First-principles data

* orthorhombic Cu2HgSnSeTe3 (space group Ama2): r2SCAN meta-GGA average volume per atom 29 A^3/atom